- BiSc2O2 (I4/mmm): r²SCAN+rVV10 net magnetic moment 0.00 μB/atom
- Cu6ScO8 (Fm-3m): r²SCAN+U formation energy -1.26 eV/atom